DFT results

hafnium zirconium carbide (HfZr2C3) [P3m1], under biaxial strain of +1.6% in the (0001) plane; mTASK; calculated band gap: 1.06 eV